First-principles data

Q: What does HSE06 + transition-state theory with a kT/h prefactor give for oxygen atom at a regular site near the amorphous HfO2/amorphous In2O3 interface (0.6 Å into the amorphous In2O3 from interface 1, total charge +1, reaction: O-H → H on another O, sought towards the channel's middle) (remark: one path at one site in one model; not checked against measurements)?
A: The log10 of the zero-point-corrected forward rate per second (at 125 °C) is 7.4, the log10 of the zero-point-corrected forward rate per second (at 400 °C) is 9.9, the log10 of the zero-point-corrected reverse rate per second (at 125 °C) is 7.2 and the log10 of the zero-point-corrected reverse rate per second (at 400 °C) is 9.7.